Simulation summary

HISS run on As vacancy near the interface of pseudomorphic In0.5Ga0.5P on GaAs(001), 2.1 Å into the GaAs from interface 1, at a site bonded to 4 Ga (remark: one site in one model; the same calculation in HSE06 missed its lab check) finished: effective correlation energy U_eff at charge state +2 = -0.18 eV, effective correlation energy U_eff at charge state +1 = 0.94 eV, effective correlation energy U_eff at charge state 0 = 0.02 eV
ωB97M-V//ωB97X-D3(BJ) run on gaseous MoCl5(NiPr2), name: pentachloro(diisopropylamido)molybdenum (remark: spin-contaminated) finished: anion energy change on optimisation from the neutral molecule's geometry = -0.53 eV
ωB97M-V//r2SCAN+rVV10 run on Si2Cl6 on the bare (0001) facet of hexagonal La2O3, coverage 0.83 per nm², intact (remark: not checked against measurements; at best metastable, as a reacted form is lower in r2SCAN+rVV10) finished: ΔE_ads (negative means binding) = -2.19 eV
TASK run on interstitial O near the interface of Al2O3 on Ga-terminated GaAs(001), 0.7 Å into the GaAs from interface 2, the lower cation-terminated (001) face of GaAs against Al2O3, bonded to 4 Al at charge 0, bonded to 2 Al at charge -2 (remark: one site in one model; shallow levels aren't counted; the defect moves or rebonds away from this site; its depth differs with its charge) finished: lowest-energy charge state with the Fermi level at the GaAs valence band edge = 0.00 e, stable charge state at the CBM of GaAs = -2 e
optB86b-vdW run on a bilayer of α-In2Se3-type Al2Se3 (fourfold side down) in AbBcA BaAcB stacking, sites lettered from the bottom, anions in capitals (remark: not checked against measurements; rough, as the gap is nearly or fully closed; sensitive to the choice of valence shells) finished: vertical separation between the closest atomic planes of neighboring layers = 3.260 Å
rev-vdW-DF2 run on the reaction SiH2Cl2* → SiHCl2* + H* on Si-terminated Mo3Si(110) precovered with 17.0 O per nm², 1.35 nm² cell (remark: this method missed its lab check on clean surfaces' barriers; the layer has a lower arrangement that the search missed; the barrier may be too high, as the path starts above the reactants' lowest state; the surface itself rearranges; counts from the reactant's rearranged layer; the top may be too high, as its layer is in a higher form than the reactant's; the search may have missed a lower arrangement of the layer; may include a further rebuilding of the surface; it binds differently on the clean surface) finished: ΔΔE_TS (covered − clean, each vs. gas phase) = 7.23 eV
BEEF-vdW on rescaled rev-vdW-DF2 geometries run on substitutional Ni on the Ti site 1.0 Å below the Si-terminated C49-TiSi2(021) surface, axes a < c < b (remark: the same calculation in rev-vdW-DF2 missed its lab check on pure metals; the real surface would probably be partly covered by its own adatoms) finished: Ni-for-Ti replacement energy (reference states: ferromagnetic solid for Ni, elemental solid for Ti) = 1.19 eV, segregation energy ΔE_seg referenced to a like site 4.5 Å beneath the surface (negative values favour this site) = -1.31 eV
RPBE//r2SCAN+rVV10 run on W(110), with half a layer of O in threefold hollows (2×1), after adsorbing 14.2 Cl per nm², reaction 1/2 Cl2(g) → Cl(surface), 1.13 nm² cell (remark: r2SCAN+rVV10 missed its lab check; a rebuilt layer, which a real surface needn't reach) finished: coverage-averaged reaction energy, 0 → this coverage = -1.01 eV, incremental reaction energy, averaged from 10.6 per nm² up to this coverage = -0.77 eV